* Ga4Mn [Im-3m], under uniaxial strain of -1.5% in the [111] direction: GGA-PBE magnetic moment per atom 0.0 μB/atom
* Fe2LaBaO6 [Fm-3m], under uniaxial strain of -2% in the [111] direction: GGA-PBEsol average volume per atom 11 Å³/atom
* ZnBi2Te4, sheet, +3.6% biaxial strain in its plane: revPBE CBM depth below vacuum 4.7 eV
* NbInBa4O8 [C2/m], (100) in-plane biaxial strain of +3%: GGA-PBE (remark: doubtful) hole conductivity effective mass (directional harmonic mean) 1.787 m_e
* PdLaKO3 [C2/m], (010) in-plane biaxial strain of +0.8%: GGA-PBE first-shell Pd bond distance (max.) 2.098 Å, lattice strain perpendicular to the (010) planes -0.312 %
* ScAg3C [Pm-3m]: DFT-LDA calculated Eg 0.0 eV
* Sn2ZrHfS8 [C2/m], under uniaxial strain of +1% in the [010] direction: GGA-PBEsol calculated minimum vertical band gap 0.187 eV
* Cs5Cl3Br2 [Cmmm]: vdW-DF-cx calculated Eg 5.1 eV
* bcc W: LAK density of states N(E) averaged over approximately EF ± 0.2 eV 0.348 states/eV per atom, Fermi velocity averaged over the Fermi surface 8.696 10⁵ m/s, arithmetic mean of the Voigt and Reuss shear moduli 152.5 GPa, VRH Young's modulus 392.6 GPa, elastic stiffness constant C11 538.9 GPa, elastic stiffness constant C12 192.4 GPa; vs expt.: shear modulus 151.4 GPa (single crystal), Young's modulus 415 GPa (bcc), C11 501 GPa (bcc), C12 205 GPa (single crystal, 293 K)
* MgCd2ZnO4 [Pm], +3% uniaxial strain along [001]: MACE-MPA-0 (machine-learned potential) E(ε) − E(0) 3.497 meV atom⁻¹, applied uniaxial stress (σ > 0 for tension) 2.626 GPa
* epsilon-Fe2N-type W2C, (0001) in-plane biaxial strain of +1.5%: r2SCAN meta-GGA calculated Eg 0.0 eV; vs expt.: unstrained W2C (orthorhombic, Pbcn): band gap 0 eV (metallic, no gap)
* kesterite-type SnNiCu2S4, (001) in-plane biaxial strain of -2.25%: SevenNet-l3i5 (machine-learned potential) average volume per atom 19 Å³/atom
* GeSiN2O [Cc], at 2 GPa: PET-OMat-S (machine-learned potential) average volume per atom 13 Å³/atom
* InSbSe3, two-dimensional crystal: GGA-PBE (remark: doubtful) E_vac − E_VBM 5.1 eV
* PbSe, two-dimensional crystal: GGA-PBE (remark: without LO-TO splitting) top zone-centre optical mode 168 1/cm
* AuSbPF [P3m1]: PBE+D3(BJ) density of states N(E) averaged over approximately EF ± 0.2 eV 0.529 states/eV per atom, Fermi velocity averaged over the Fermi surface 5.031 10⁵ m/s
* TaLiTeO6 [Imma]: MACE-MPA-0 (machine-learned potential) (remark: without LO-TO splitting) top zone-centre optical mode 861 1/cm
* Ti2TaCN2 [P3m1]: GGA-PBE ΔEf -1.0 eV/atom
* SnPb [R-3m], +3% biaxial (10-10) strain at constant perpendicular cell length: DFT-LDA (remark: without LO-TO splitting) top zone-centre optical mode 76 1/cm
* Hf2Si4CGe5 [P3m1]: PET-OMat-S (machine-learned potential) lowest zone-center optical phonon frequency (negative if imaginary) -41.77 1/cm
* AlInN2 [Cm], +2.4% biaxial (100) strain at constant perpendicular cell length: r2SCAN meta-GGA calculated minimum vertical band gap 1.383 eV; vs expt.: Al0.5In0.5N (alloy, wurtzite, P63mc): optical gap 2.56 eV (film, sputtered on sapphire, degenerate n-type 10^20-10^21 cm-3, Burstein-Moss shifted)
* Li3Br2I [I4/mmm]: MACE-MPA-0 (machine-learned potential) (remark: without LO-TO splitting) top zone-centre optical mode 253 1/cm
* Al2Ir [P4/mmm]: r2SCAN meta-GGA lowest zone-center optical phonon frequency (negative if imaginary) 196.9 1/cm
* PdPt3GeSi3 [Pm], under uniaxial strain of +2% in the [100] direction: LAK density of states N(E) averaged over approximately EF ± 0.2 eV 0.224 states/eV per atom